Calculated properties

With DD-r2SCANH with spin-orbit coupling, we obtain for chalcopyrite-type CuPN2 a DD-r2SCANH minimum direct gap minus fundamental gap of 0.28 eV.

With DFT-r2SCAN, we obtain for the (0 1 3) facet of NaBaCuSe2 (Fddd) a valence band maximum below the vacuum level of 3.8 eV.

Calculations on rubidium tantalate (RbTaO3) (R3m) with DFT-r2SCAN yield a magnetization M of 0.0 μB per atom.

With DFT-r2SCAN, we obtain for the (1 1 0) facet of BiMg2AlMo6O24 (Pc) an energy of adsorption E_ad of H bound to an anion of -2.71 eV.

With DFT-r2SCAN, we obtain for Mo8Si15P (P4mm) a formation energy of -0.5 eV per atom.

Calculations on Na2SrTeI2 (P4/nmm) with r2SCAN+rVV10 yield a mass density of 4.11 g/cc, an E_compound − E_competing phases of 17 meV per atom and an E_coh of 3.24 eV per atom.

Calculations on the (0001) facet of Pb2NbSe2 (R3m) with r2SCAN+rVV10 yield a surface formation energy of 0.4 J/m².

Calculations on the (0 3 1) facet of ScMnCo (Imma) with DFT-r2SCAN yield an electron work function of 3.4 eV.

Calculations on the (1 0 0) facet of Ca2In2O5 (Pnma) with DFT-r2SCAN yield a surface formation energy of 1.4 J/m².

Calculations on Hf2Cd3In2Sn (Pmmm) with DFT-r2SCAN yield a magnetization M of 0.0 μB per atom.

With r2SCAN+rVV10, we obtain for the (3-1-21) facet of YGa3Te6 (P-31c) a valence band maximum below the vacuum level of 5.7 eV.

Calculations on ZnAl2SiP4 (I-42m) with DFT-r2SCAN yield a shear modulus of 55 GPa and a Young's modulus of elasticity of 137 GPa.

Calculations on the (0001) surface of DyGeSe3 (R-3) with r2SCAN+rVV10 yield a surface formation energy of 0.1 J/m².

Calculations on FeCo2Zn (Fm-3m) with DFT-r2SCAN yield a formation energy of -0.1 eV per atom.

With HSEsol, we obtain for ordered Mg0.5Hg0.5Te (R3m) a formation energy of -0.6 eV per atom.

With the study of doping limits (r2SCAN+rVV10, against HSE06's band edges), we obtain for Al7Sb2Te8 (P1) an n-type dopability limit below the conduction-band minimum (CBM) of 0.69 eV, an E_F − E_V at the p-type doping limit of 1.14 eV and a lower of the two doping limits, each measured into the gap from its band edge of 0.69 eV.

With DFT-HSE06, we obtain for Be2PoTe (Pna21) a calculated band gap E_g of 2.6 eV.

Calculations on the (10-12) facet of MgZn2Cl6 (P-31m) with r2SCAN+rVV10 yield a surface formation energy of 0.2 J/m².

Calculations on CrZr30TiO15N33 (P1) with DFT-r2SCAN yield a calculated band gap E_g of 1.0 eV.

Calculations on a H interstitial defect in TiTaC2 (I41/amd) with revTPSS (remark: in a cell of 16 atoms) yield a binding energy of a single interstitial H atom of -1.66 eV and a ΔV on adding one H atom of 2.8 Å^3.

Calculations on the (10-10) facet of TlCu18In8Ga9O36 (P-3m1) with DFT-r2SCAN yield a surface formation energy of 0.6 J/m².

With DFT-r2SCAN, we obtain for ScWB3 (Cmcm) a K_0 of 263 GPa.

With r2SCAN+rVV10, we obtain for GePSe (Pnna) a shear modulus of 18 GPa and a Young's modulus of elasticity of 43 GPa.

With DFT-r2SCAN, we obtain for the (1 0 1) facet of Ti2Fe2Os2AlSb (P-4m2) (spin-unpolarized) (remark: may be polar) a surface formation energy of 2.8 J/m².

Calculations on W2MoO9 (P-1) with r2SCAN+U yield a shear modulus of 47 GPa and a Young's modulus of elasticity of 118 GPa.

Calculations on Hf15N16 (R-3m) with r2SCAN+rVV10 yield a weighted surface energy γ̄ (Wulff shape) of 0.79 J/m², an area fraction of the dominant facet family in the Wulff shape of 76 %, a flatness of the minimum-surface-energy crystal shape of 5.89, a Wulff shape elongation of 1, a sphericity of the equilibrium crystal shape of 0.56 and an energy of formation of a 5 nm nanocrystal of -1.824 eV per atom.

With DFT-HSE06, we obtain for CaHf(PO4)2 (C2/m) a magnetization M of 0.0 μB per atom.

Calculations on a neutral missing S atom in ZrSnS3 (R-3) (S-rich) with r2SCAN+rVV10 yield a defect formation enthalpy ΔH_f of 3.1 eV.

Calculations on Mn4Co5Si4 (P-43m) with DFT-r2SCAN yield a largest atom-resolved magnetic moment of 3.22 Bohr magnetons, a net magnetization of 0.60 T, a magnitude of the spin polarisation of the Fermi-level density of states of 36 % and an energy of the lowest non-ferromagnetic order relative to the ferromagnetic state of -68 meV per magnetic atom.

Calculations on W2FeNiB2 (Pmn21) with DFT-r2SCAN yield a largest atom-resolved magnetic moment of 1.75 Bohr magnetons, a net magnetization of 0.00 T, a magnitude of the spin polarisation of the Fermi-level density of states of 0.00 % and an energy of the lowest non-ferromagnetic order relative to the ferromagnetic state of -23 meV per magnetic atom.

With G₀W₀@r2SCAN (with r2SCAN's spin-orbit coupling added), we obtain for K2CdO2 (Pbcn) a calculated E_g^dir (G0W0+SOC) of 3.30 eV and a calculated direct QP gap minus fundamental QP gap (G_0W_0, SOC included) of 0.05 eV.

With r2SCAN+U, we obtain for olivine magnesium manganese silicate a mass density of 3.68 g/cc and an E_compound − E_competing phases of -5 meV per atom.